Computed values

Within HSE06, the (010) surface of orthorhombic BaMgSi (barium magnesium silicide) [Pnma, orthorhombic] (film 9.5 angstroms in thickness) is found to have a calculated band gap of 0.5 eV.
Within PBEsol, the (100) surface of tetragonal Co-Ni-Al compound Co$_2$NiAl [I$\bar{4}$m2, tetragonal] (film 9.1 angstroms in thickness) is found to have a calculated band gap of 0.0 eV.
Within HSE06, the (001) surface of monoclinic SrZrO$_3$ (strontium zirconium oxide) [C2/c, monoclinic] (film 11.1 angstroms in thickness) is found to have a calculated band gap of 4.8 eV.
monoclinic Mg$_2$GaGe (magnesium gallium germanide) [P2$_1$/m, monoclinic] was studied in SOGGA, where its calculated band gap equals 0.0 eV.